Computed values

crystal  space group  functional  formation energy [eV/atom]
Ir2O2F3  C2/c  SevenNet-0 (machine-learned potential)  -1.1